BEEF-vdW gives Sn2Te3 in R-3m a density of states within about 0.4 eV of the Fermi level of 0.515 states/eV per atom.

HSE06 hybrid DFT predicts that thallium replacing indium (Tl(In)) in InMnPd6 in P4/mmm (1 in every 4 substituted) has a density of states within about 0.4 eV of the Fermi level of 0.461 states/eV per atom, a spin polarisation near the Fermi level of -28.73 %, a net spin moment of the cell of 20.89 μB and a largest spin moment on one atom of 4.461 μB.

r²SCAN+D3(BJ) predicts that a neutral aluminum-on-calcium antisite defect (Al(Ca)) (4-fold site) in AlCa4Zn in P4/mmm (calculated in a cell of 24 atoms) has a density of states within about 0.4 eV of the Fermi level of 0.633 states/eV per atom.

r²SCAN+rVV10 predicts that a neutral native nickel interstitial (Ni(i)) in Hf6NiSe2 in P31m (calculated in a cell of 27 atoms) has a density of states within about 0.4 eV of the Fermi level of 0.599 states/eV per atom.

vdW-DF-C09 gives a neutral vacant silicon site (Va(Si)) (site 3 of 10) in ordered Ge0.5Si6.5C in Cm (calculated in a cell of 32 atoms) a density of states within about 0.4 eV of the Fermi level of 0.152 states/eV per atom.

vdW-DF2 predicts that a neutral Se vacancy (next to 1 Ag and 3 In) in AgIn4SbSe8 in R3m (28-atom cell) has a density of states within about 0.4 eV of the Fermi level of 0.203 states/eV per atom.

DFT (PBEsol) gives a neutral tantalum-on-nickel antisite defect (Ta(Ni)) in Ni4RhTa in F-43m (calculated in a cell of 24 atoms) a density of states within about 0.4 eV of the Fermi level of 0.927 states/eV per atom.

DFT (PBEsol) predicts that a neutral germanium-on-titanium antisite defect (Ge(Ti)) in Ge6Ir7Ti4 in Im-3m (calculated in a cell of 34 atoms) (remark: doubtful: the average over energy may be far from the value at the Fermi level itself, and can even change the other way) has a density of states within about 0.4 eV of the Fermi level of 0.556 states/eV per atom.

DFT (PBEsol) gives hafnium replacing titanium (Hf(Ti)) (site 4 of 4) in CN4Ti8 in P-4m2 (1 in every 16 substituted) a density of states within about 0.4 eV of the Fermi level of 0.511 states/eV per atom.

DFT-LDA gives magnesium replacing indium (Mg(In)) in Bi2Te3-type In2Te3 in R-3m (1 in every 14 substituted) a density of states within about 0.4 eV of the Fermi level of 0.412 states/eV per atom.

HSE06 hybrid DFT gives neutral interstitial hydrogen (H(i)) in Ru5V4Zr in P4/mmm (calculated in a cell of 40 atoms) a density of states within about 0.4 eV of the Fermi level of 0.741 states/eV per atom.

DFT-LDA predicts that a neutral arsenic-on-boron antisite defect (As(B)) (site 2 of 4) in ordered In0.25Al0.75BAs2 in Cm (calculated in a cell of 48 atoms) has a density of states within about 0.4 eV of the Fermi level of 0.110 states/eV per atom.